Computed values

When trigonal strontium metaniobate (P-31m, #162) ((0001)-plane biaxial strain: -2.4%) is calculated with DFT (PBEsol) (remark: doubtful), the hole effective mass (harmonic mean over directions) is 4.036 m₀. We ran MN15-L on monoclinic tantalum pentoxide (C2/m, #12) and found that its hole effective mass (harmonic mean over directions) is 1.265 m₀. We ran DFT (PBEsol) on rhombohedral Cs3Rb2CuSbAs (R3m, #160) and found that its hole effective mass (harmonic mean over directions) is 0.981 m₀. We ran rev-vdW-DF2 on rhombohedral As2S2Se (R3m, #160) (remark: doubtful) and found that its hole effective mass (harmonic mean over directions) is 0.559 m₀. We ran mBEEF on rhombohedral CdSnCl6 (R-3, #148) (remark: doubtful) and found that its hole effective mass (harmonic mean over directions) is 2.444 m₀. When C20H10N2 (P-1) (at 4 GPa) is calculated with rVV10 (remark: doubtful: the cell isn't fully relaxed), the hole effective mass (harmonic mean over directions) is 2.363 m₀. We ran DFT (PBEsol) on rhombohedral lanthanum gallate (R-3c, #167) (sheared by +1.8% between the [0001] and [1-100] axes) and found that its hole effective mass (harmonic mean over directions) is 1.350 m₀, its strain-induced change in total energy is 0.791 meV per atom and its shearing stress (τ) is 1.278 GPa. We ran r²SCAN+D3(BJ) on monoclinic CH7P7O4 (Pc, #7) (+2% biaxial strain parallel to (100), zero out-of-plane strain) (remark: doubtful) and found that its hole effective mass (harmonic mean over directions) is 1.523 m₀. We ran r²SCAN+rVV10 on orthorhombic potassium aluminate (+1.6% biaxial strain parallel to (001), zero out-of-plane strain) (remark: doubtful) and found that its hole effective mass (harmonic mean over directions) is 3.717 m₀. We ran r2SCAN meta-GGA on trigonal YLuAl2O6 (P-3m1, #164) and found that its hole effective mass (harmonic mean over directions) is 1.275 m₀. When monoclinic ScBr2I (C2/m, #12) (+2.4% biaxial strain parallel to (001), zero out-of-plane strain) is calculated with rev-vdW-DF2, the hole effective mass (harmonic mean over directions) is 0.753 m₀, the strain-induced change in total energy is 4.941 meV per atom and the ⟨σ∥⟩ (tension positive) is 1.052 GPa. We ran r²SCAN+D3(BJ) on C8H8N2O2 (C2/c) (at 3 GPa) (remark: doubtful) and found that its hole effective mass (harmonic mean over directions) is 2.533 m₀. We ran rev-vdW-DF2 on monoclinic Mo4SSe3Te4 (Cm, #8) and found that its hole effective mass (harmonic mean over directions) is 1.816 m₀. When PbPo (F-43m) is calculated with r2SCAN meta-GGA, the hole effective mass (harmonic mean over directions) is 0.347 m₀. When Al8PAs5Sb2 (R3m) (+1% biaxial strain in the (11-20) plane, other dimensions held) is calculated with r2SCAN meta-GGA, the hole effective mass (harmonic mean over directions) is 0.289 m₀, the strain-induced change in total energy is 2.564 meV per atom and the ⟨σ∥⟩ (tension positive) is 1.679 GPa. When AgAlZrSe4 (I-4) is calculated with DFT (PBEsol) (remark: doubtful), the hole effective mass (harmonic mean over directions) is 0.947 m₀.